First-principles data

At the DD-r2SCAN level, a B interstitial (Bᵢ) in 4H-SiC (net spin moment: 0 μB for charge +3, 1 μB for charge +2, metastable defect configuration for charge +3) (remark: such values missed their lab check) shows a 0 K emission peak width (FWHM) for capture of a CBM electron by the +3 charge state of 0.45 eV.

According to DFT (PBEsol), the band of the antisymmetric Si-C stretch of CH3 bonded to Si (mixed with the rock of CH3 bonded to Si; one mode per cell) at the reacting site after the step O-H* + SiMe3(NMe2) → O-SiMe3* + HNMe2 on hydroxylated (0001) surface of wurtzite ZnO with 5.6 bridging OH groups per nm² (simulation cell of 1.1 nm²) (remark: the slab has an unscreened polarization field; the product may have lower forms) has an average length of the bonds undergoing the stretching vibration of 1.883 angstrom.

According to PBE0-D3(BJ) on r2SCAN+rVV10 geometries, the reaction Zn-O + H2O → Zn-OH + H-O of one molecule with one Zn-O bond in amorphous InGaZnO4 (at one 2.05 Å bond picked for a low transition state, with the attacked Zn bonded to 4 O, and the leaving O to 2 Ga and 2 Zn at angles of 99°, 113° and 126° to the bond) (remark: not checked against measurements; a learned potential made the glass; other bonds change too; the search is unsure in glasses with a metal) has a relative energy ΔE of the reactant complex (free gas + empty glass = 0) of -1.08 eV.

According to PBE0-D3(BJ), gaseous GaMe2(NSi2H6) (NSi2H6: disilylamido) has a dipole moment of 1.91 D, a highest occupied molecular orbital (HOMO) energy of -7.42 eV, a computed energy difference between the LUMO and the HOMO of 6.81 eV, a vibrational zero-point energy of 336.6 kJ/mol, a S° at T = 298 K of 457 J/(mol K) and a harmonic frequency of the mode with the highest IR intensity of 945 cm-1.

According to ωB97M-V/SMD//B3LYP-D4, H₃PO₄-induced Si–Si bond scission in the silicon model cluster Si(SiH₃)₂(OH)–SiH₃ in the aqueous phase (reactants plus 3 explicit H2O, etchant conc. 1 M, direct non-adduct route) (remark: this method missed its lab check) has a gas-phase electronic energy component of the Gibbs free energy of activation at 25 °C of 18.3 kJ/mol, an implicit solvation contribution to the free energy barrier at 25 °C of 34.6 kJ/mol, a zero-point vibrational energy (ZPVE) contribution to the Gibbs energy of activation at 25 °C of 6.9 kJ/mol, a ΔH_therm contribution to ΔG‡(25 °C) of -5.0 kJ/mol and a -TΔS term in the Gibbs free energy barrier at 25 °C of 66.4 kJ/mol.

At the PBE0-D3(BJ)//ωB97X-D3(BJ) level, the pre-reaction complex of the gas-phase ligand exchange Al(CH₃)₂Cl + AlI₃ → Al(CH₃)₂I + AlClI₂ (spin-zero state) (remark: not checked against measurements) shows a ΔH(298 K) relative to separated reactants of -96.1 kJ/mol.

At the HSE06 on r2SCAN geometries level, a Ga atom (bonded to 4 O at 1.80 to 1.93 Å) in amorphous In-Ga oxide (In:Ga = 1:2) (defect-free, quenched sample 2) (remark: such values missed their lab check; a learned potential made the glass) shows a C_Q (e²qQ/h) of ⁷¹Ga of 24.8 MHz.

According to ωB97M-V//ωB97X-D3(BJ), the gas-phase dissociation AlH3(OMe2) → AlH2(OMe2) + H (remark: not checked against measurements) has a bond strength (BDE, 0 K) of 3.83 eV.

At the r2SCAN+rVV10//rev-vdW-DF2 level, the reaction CH2OH* → CH2* + OH* on Si-terminated NbSi2(10-12) (remark: not checked against measurements) shows an energy of reaction with all species adsorbed separately of -1.60 eV.

At the r2SCAN+rVV10 level, bare Pt(111) following bromine adsorption, 7.5 × 10¹⁴ cm⁻² Br added (cell area 0.80 nm²) (remark: a rebuilt layer, which a real surface needn't reach; r2SCAN+rVV10's magnetism here may be an artefact) shows a q_Br from Bader charge analysis, averaged over added Br with 2 Pt in the first coordination shell of -0.16 e and a mean Br-Pt bond distance for added Br coordinated to 2 Pt of 2.482 angstrom.

According to HSE06 hybrid DFT, hexagonal GeNb₃S₆ in P6₃/mcm (r2SCAN-optimized geometry) has a Sharvin conductance per unit area through the (0001) plane of 0.0601 ×10¹⁵ S/m², a Sharvin conductance per unit area through the (101̄0) plane of 0.266 ×10¹⁵ S/m², a Sharvin conductance per unit area through the (112̄0) plane of 0.267 ×10¹⁵ S/m² and a Sharvin conductance per unit area through the (101̄1) plane of 0.250 ×10¹⁵ S/m².

At the RPBE on rescaled r2SCAN geometries level, an extra H atom in amorphous Cu50Zr50 (in one cell, at the highest saddle of the easiest endless path, with nearby atoms Zr 1.95, Zr 1.97, Zr 2.00 Å away, without zero-point energy) (remark: the same calculation in r2SCAN missed its lab check on diffusion barriers; for H in metallic glasses such barriers are mostly above the measured ones; a learned potential made the glass) shows a per-atom permeation barrier relative to gaseous H₂ of -0.25 eV and an energy barrier to diffusion E_diff of 0.45 eV.

At the rev-vdW-DF2//r2SCAN+rVV10 level, (di-sec-butylamino)silane adsorbed on α-cristobalite SiO2(101) with 4.9 single silanols per nm² (coverage 0.61 per nm², intact) (remark: the same calculation in r2SCAN+rVV10 missed its lab check) shows an energy of adsorption, negative when adsorption is favorable of -0.65 eV.

According to r2SCAN meta-GGA, Nb at the Σ17 (530)[001] symmetric tilt grain boundary in bcc Mo (one solute atom per 0.87 nm²) (remark: not checked against measurements) has an E_seg^FS (substitutional site in bulk Mo → most stable site on either fracture surface, negative = bound) of -0.20 eV.

According to PBE0-D3(BJ), the gas-phase reaction BiH2(nPr) → BiH + C3H8 has an imaginary frequency of the transition state (absolute value) of 1220 cm-1, a r‡(Bi···H), breaking of 1.822 angstrom, a r‡(Bi···C), breaking of 2.544 angstrom and an internuclear distance of the partially formed C-H bond in the activated complex of 1.552 angstrom.

At the r2SCAN+rVV10//rev-vdW-DF2 level, the reaction NH* + O* → OH* + N* on Ni/Si-terminated NiSi(010) (axes b < a < c) (remark: not checked against measurements) shows an energy of reaction with all species adsorbed separately of 0.65 eV.

According to r2SCAN+rVV10 with PBEsol's Born charges and ε∞, perovskite CaTiO₃:Zr (3 Zr_Ti per 8 f.u.) (single SQS cell clamped at its stress-free shape and volume, P1 space group, pseudocubic setting with a ≤ b ≤ c, one domain, T = 0 K) (remark: this method missed its lab check; the cell is polar, so this may be a frozen ferroelectric's response; r2SCAN+rVV10 overestimates undoped CaTiO3's permittivity) has an orientationally averaged static dielectric constant of 70.0, a zero-frequency relative permittivity along a of 81.5, an εb(0) of 82.0 and a static εr along c of 46.4.

According to PBEsol on rescaled r2SCAN geometries, a free-standing 0.57 nm thick (110) film of CuAl2 in I4/mcm (5 atomic layers, both faces Al-terminated and cut 1.35 Å above the next Al layer) has a N(EF) of 0.632 states/(eV atom).

At the DFT (PBEsol) level, Ti-doped polar orthorhombic HfO₂ (Pca2₁) with Ti on 6.25% of cation sites (uniform cation-plane-crossing switching path through Pbcm (oxygen crosses), (111) film, ε_biax = +1%, one quasirandom Hf₃₀Ti₂O₆₄ cell) (remark: not checked against measurements) shows a switching barrier Eb of 164.5 meV per formula unit, an energy of the switched state referenced to the as-built state, dopants staying on the same sites of 1.7 meV per formula unit and a spontaneous polarization Ps (half the switched charge along c) of 70.4 μC cm⁻².

According to RPBE//rev-vdW-DF2, the reaction Rh(EtCp)(cod)(g) + 9/4 (CH3)3CNH2(g) → Rh(s) + 87/8 C2H4(g) + 9/4 HCN(g) (cod: 1,5-cyclooctadiene) (remark: this method missed its lab check, putting depositions too far uphill) has an E_elec(products) − E_elec(reactants) of 8.74 eV, a Gibbs reaction energy at 200 °C, all gases at 1 bar each of -0.34 eV, a Gibbs reaction energy at 300 °C, all gases at 1 bar each of -2.02 eV and a Gibbs reaction energy at 400 °C, all gases at 1 bar each of -3.68 eV.

According to r2SCAN+rVV10, a freestanding ZrO₂ membrane with (101) faces and 12 cation layers, derived from the polar oIII polymorph (Pca2_1) (polar c axis, OH⁻ groups added to the positive face and H⁺ ions to the negative face, 1 of each per 37 Å² surface cell) (remark: not checked against measurements) has a distance between cation planes 7 and 8, counting from the positively polarised side of 1.824 angstrom, a distance between cation planes 8 and 9, counting from the positively polarised side of 1.842 angstrom, a distance between cation planes 9 and 10, counting from the positively polarised side of 1.803 angstrom, a distance between cation planes 10 and 11, counting from the positively polarised side of 1.924 angstrom and a distance between cation planes 11 and 12, counting from the positively polarised side of 1.638 angstrom.

At the r2SCAN+rVV10 level, polar Pca2₁ HfO₂ with cation-site Ta and anion-site N fractions of 3.12% and 1.56% respectively (fully relaxed, single Hf₃₁TaO₆₃N SQS) (remark: not checked against measurements) shows a Hill-averaged bulk modulus of 230 GPa and an arithmetic mean of the Voigt and Reuss shear moduli of 122 GPa.

According to HSE06 + Boltzmann transport with a constant mean free path, cubic LaPt₄In in F4̄3m (r2SCAN-optimized geometry) (remark: not checked against measurements) has a transverse ordinary magnetoresistance Δρ/ρ0 (three-axis mean, B × mean free path = 100 T·nm) of 1.2 %, a transverse ordinary magnetoresistance Δρ/ρ0 (three-axis mean, B × mean free path = 1000 T·nm) of 50 %, a three-axis-averaged longitudinal orbital magnetoresistance at Bλ = 100 T·nm of 0.69 % and a three-axis-averaged longitudinal orbital magnetoresistance at Bλ = 1000 T·nm of 28 %.

According to ωB97M-V//ωB97X-D3(BJ), the gas-phase dissociation SnCl3(OAc)⁺ (rearranged) → SnCl3⁺ + OAc (remark: not checked against measurements) has a D(0 K) of 2.10 eV.